Task: estimate the r2SCAN+D3(BJ) result for ZrPt2S3Se3 (Cm).
Answer: enthalpy of formation -0.8 eV per atom

Task: estimate the GGA-PBEsol result for Ga4BP4Sb (No. 160).
Answer: density of states within about 0.2 eV of the Fermi energy 0.122 states/eV per atom

Q: What does TASK give for ordered Ti4FeZn0.5Cd0.5 (No. 139) (+1.5% uniaxial strain parallel to [001])?
A: The density of states within about 0.4 eV of the Fermi energy is 0.613 states/eV per atom.

Q: What does GGA-PBEsol give for CsK2As (Fm-3m)?
A: The lowest zone-center optical phonon frequency (negative if imaginary) is 52.76 cm⁻¹.

Q: What does r²SCAN give for Rb2Ca2SbBi (No. 99) (at the lattice parameters of K2Ca2SbBi)?
A: The mean nearest-neighbour distance is 3.312 Å and the average Rb-site bond length (first coordination sphere) is 3.637 Å.

Q: What does GGA-PBEsol give for CsLiSnBr4Cl2 (No. 5) (ε_biax = -3% in the (001) plane)?
A: The atomic volume is 34 Å3/atom.

Q: What does DD-r2SCANH give for In2SeBr4 (No. 139)?
A: The calculated band gap is 2.6 eV.

Task: estimate the GGA-PBEsol result for NbCu5 (No. 65).
Answer: lowest zone-center optical phonon frequency (negative if imaginary) -46.32 cm⁻¹

Task: estimate the HISS result for Rh3Sn (No. 139) (ε_biax = -3% in the (100) plane).
Answer: density of states within about 0.2 eV of the Fermi energy 0.599 states/eV per atom, Fermi velocity averaged over the Fermi surface 4.146 10⁵ m/s, E(ε) − E(0) 34.57 meV/atom and mean biaxial stress (tension positive) -13.20 GPa

Task: estimate the HSE result for Cr6AlGe (Pm-3).
Answer: lowest zone-center optical phonon frequency (negative if imaginary) 159.5 cm⁻¹

Q: What does r²SCAN give for antiperovskite Y3AlC (remark: doubtful: differences from other cells or methods may come from unequal k-meshes, smearings or other settings)?
A: The lowest zone-center optical phonon frequency (negative if imaginary) is 109.1 cm⁻¹.

Task: estimate the HSE03 result for YAl (Cmcm) (remark: doubtful: it relaxed to a cell whose proportions differ from the given one's by over 8%).
Answer: density of states within about 0.2 eV of the Fermi energy 0.856 states/eV per atom and Fermi velocity averaged over the Fermi surface 3.590 10⁵ m/s